Computed values

PtPdSi2 (#26), +2% biaxial strain parallel to (001) / GGA-PBEsol / longest Pt–neighbour distance in the first coordination sphere: 2.961 Å / out-of-plane strain ε⊥ for the (001) orientation: -1.661 %